Formula  Case  Theory  Remark  Result
methylated amorphous SiO2 as a model for SiOCH, with 2.8 Si–CH3 nm⁻² and 1.4 OH nm⁻²  reaction C10H23Si* + H2 → C10H24Si + H* at a full inhibitor layer of (dimethylamino)dimethyl(octyl)silane (bound by SiMe2(nOct)(NMe2) + H* → SiC10H23* + C2H7N; 0.7 per nm²), 1.45 nm² supercell  r2SCAN+rVV10  this method missed its lab check on layers' densities and losses; crowded by its periodic images; one patch of a glass that a learned potential made; the slab may have a lower form  activation barrier (from the adsorbed state) 2.63 eV; transition-state energy (relative to the separated reactants) 2.55 eV
amorphous HfO2 with 6.7 × 10¹⁴ F atoms/cm²  reaction Hf(MeCp)2Me(OMe) → Hf(MeCp)2(OMe)* + Me* (Hf(MeCp)2Me(OMe) = methoxo(methyl)bis(methylcyclopentadienyl)hafnium), in-plane cell area 1.19 nm², pressure of the gas 10 Pa  transition-state theory on r2SCAN+rVV10  this method missed its lab check on sticking probabilities; a lower path may exist; crowded by its periodic images; one patch of a glass that a learned potential made; the slab has a lower form  log10 of the prefactor of the reaction from the adsorbed state in s⁻¹ (250 °C) 14.2; log10 of the rate constant of the reaction from the adsorbed state in s⁻¹ (250 °C) 4.5
clean (100) surface of TiN  reaction [CH3O]* + Mo(cht)(CO)3 → [CH3O]Mo(cht)(CO)2* + CO (Mo(cht)(CO)3 = tricarbonyl(cycloheptatriene)molybdenum) at a full inhibitor layer of trimethoxy(propyl)silane (bound by Si(nPr)(OMe)3 → SiC5H13O2* + CH3O*; 1.7 per nm²), less one molecule per cell,, 1.78 nm² supercell  optB88-vdW//r2SCAN+rVV10  not checked against measurements; a spectator ligand has slipped on or left its metal  reaction energy (from the separated reactants to the adsorbed products) -0.83 eV
W(110) (clean surface)  reaction MoF6 → MoF5* + F* at a full inhibitor layer of aniline (bound by aniline → C6H6N* + ½ H2; 2.7 per nm²), 1.48 nm² supercell  rev-vdW-DF2//r2SCAN+rVV10  not checked against measurements  reaction energy (from the separated reactants to the adsorbed products) -1.96 eV
Cu(100) + ½ ML Cl (4-fold hollow, c(2×2))  reaction MoO2Cl2 → MoOCl2* + O*, in-plane cell area 1.01 nm², pressure of the gas 10 Pa  transition-state theory on optB88-vdW//r2SCAN+rVV10  r2SCAN+rVV10 missed its lab check on sticking probabilities; with estimated vibrations  log10 of the rate constant of the reaction from the adsorbed state in s⁻¹ (250 °C) -8.9